DFT results

## Ru(0001) with a quarter monolayer of atomic oxygen adsorbed at hcp hollows in a (2×2) arrangement, surface Ru atom (bonded to H and 9 Ru, and to Si of the adsorbate; 1.1 Å below the adsorbate-free surface's top heavy atom) beside reacted SiHCl3 (split into Cl2Si (on O and Ru), H (on Ru) and Cl (on Ru)), coverage 0.99 per nm²
r2SCAN ΔSCF on r2SCAN+rVV10 geometries results
remark: its lab check passed, but had no case like this; other products may be lower
binding energy of the Ru 3d5/2 photoemission line (zero at the Fermi level, calibrated using one measured line): 279.75 eV
binding energy offset of the ruthenium 3d5/2 photoemission peak from the substrate's own peak: -0.25 eV
initial-state component of the Ru 3d5/2 binding energy shift with respect to the substrate line: -0.31 eV
final-state (screening) contribution to the Ru 3d5/2 binding energy shift from the substrate line: 0.06 eV